Computed values

According to SG4, Cd₇ZnSe₈ in P3m1 has an electron effective mass of 0.06 electron masses.

At the vdW-DF3-opt2 level, Ga₂Al₂NP₃ in C2 shows an electron effective mass of 0.20 electron masses.

According to rVV10, C₆N₆O₃ in P6₃/m has an electron effective mass of 2.78 electron masses.

At the r²SCAN+rVV10 level, SnPtS₄ in P3m1 (1 + 1 superlattice) shows an electron effective mass of 0.53 electron masses.

At the TASK level, Hg3Zn2Se2Te3 in Imm2 (remark: doubtful: the gap is so narrow that the bands may be inverted) shows an electron effective mass of 0.04 electron masses.

At the PBEsol level, NaLi₂As in R3m shows an electron effective mass of 0.10 electron masses.

According to AM05, SnSiO₄ in P222₁ has an electron effective mass of 0.71 electron masses.

According to r²SCAN+SOC, BeMgSn₂As₄ in I-42m (remark: doubtful) has an electron effective mass of 0.14 electron masses.

At the PBEsol+D3(BJ) level, In₄Al₂PAs₅ in P3m1 shows an electron effective mass of 0.05 electron masses.

At the HSE06 level, RbLiTa₂O₆ in Pmm2 shows an electron effective mass of 0.47 electron masses.

At the PBEsol level, Ag₄OSe in P4mm (remark: doubtful: the gap is so narrow that the bands may be inverted) shows an electron effective mass of 0.15 electron masses.

At the PBEsol level, Zn₃STeSe in Cc shows an electron effective mass of 0.11 electron masses.

At the TASK level, CdHgZn₂S₄ in I-4 shows an electron effective mass of 0.21 electron masses.

According to r²SCAN+D3(BJ), SrHfAs₂O₈ in P-3m1 has an electron effective mass of 0.51 electron masses.

According to HISS, In4AlSb5 in R3m has an electron effective mass of 0.05 electron masses.

According to PBEsol, LiLaNI in R3m (remark: doubtful) has an electron effective mass of 0.40 electron masses.

According to PBEsol, BaSn2F6 in Immm has an electron effective mass of 0.80 electron masses.

According to r2SCAN, Na₂HgSnSe₄ in I-4 has an electron effective mass of 0.24 electron masses.

According to rVV10, Zn₂P₂Se₅S in P1 has an electron effective mass of 0.16 electron masses.

According to LDA, KBaAs in P6₃/mmc (remark: doubtful: the gap is so narrow that the bands may be inverted) has an electron effective mass of 0.13 electron masses.

At the PBEsol level, K₂AgAuH₆ in I4/mmm (remark: doubtful) shows an electron effective mass of 0.22 electron masses.

According to rev-vdW-DF2, Al₃As₃Si₃SeS₂ in P31m (remark: doubtful) has an electron effective mass of 0.46 electron masses.

According to r2SCAN, Ba₄SnSiS₈ in Pm has an electron effective mass of 0.77 electron masses.

According to optPBE-vdW, CaNbSbO₆ in Cm has an electron effective mass of 0.73 electron masses.

According to WC, Sr₂SbI in R-3m has an electron effective mass of 0.39 electron masses.

At the r2SCAN level, Ba₂CaSrNb₂O₉ in P-3m1 shows an electron effective mass of 0.92 electron masses.

According to SCAN+rVV10, TiSnPtSe6 in P312 (remark: doubtful) has an electron effective mass of 0.99 electron masses.

According to rev-vdW-DF2, SnSi₆C₇ in I-4m2 (remark: doubtful) has an electron effective mass of 0.36 electron masses.

At the r2SCAN level, RbInGeBr₆ in P312 shows an electron effective mass of 0.84 electron masses.

According to PBEsol, RbCdIrCl₆ in P312 (remark: doubtful) has an electron effective mass of 4.69 electron masses.

According to r2SCAN, SrCaN₁₂ in F222 has an electron effective mass of 0.82 electron masses.

At the r2SCAN level, In₄AlP₅ in I-4m2 shows an electron effective mass of 0.11 electron masses.